DFT results

C₅H₄N₂O₃S₂ (P-1, triclinic) ((001) plane strained biaxially by -2.4%) was studied in DFT (r2SCAN), where its average electron effective mass equals 2.26 m₀. Mg₂HfZrN₄ (P2/m, monoclinic) ((001) plane strained biaxially by +1%) was studied in DFT-PBEsol (remark: doubtful), where its average electron effective mass equals 0.34 m₀. Within r²SCAN+D3(BJ), C₁₀H₁₈Br₂N₄S₂Sn (P-1, triclinic) (under uniaxial strain of -1.2% in the [010] direction) (remark: doubtful: the cell's symmetry or starting geometry may have kept it from a lower structure) is found to have an average electron effective mass of 3.15 m₀. Within r²SCAN+rVV10, Pb₃CdSSe₃ (Imm2, orthorhombic) (under uniaxial strain of +2% in the [100] direction) (remark: doubtful) is found to have an average electron effective mass of 0.18 m₀.